HSE gives a (100) film of BaCoSi₂ (slab thickness of about 10 Å, indexed in the ordered cell, Ba atoms nearest the surface replaced with La) a work function of 3.75 eV. LDA predicts that the (001) surface of Y3AlSe2 (space group Immm) (12.7 Å film) has a work function of 3.09 eV. GGA-PBEsol predicts that the CaYAuSn(110) surface (space group #216) (12.9 Å thick layer) has a work function of 3.46 eV. GGA-PBEsol gives the MgHf₄Zr₅(110) surface (space group #123) (8.9 Å thick layer) a work function of 3.91 eV.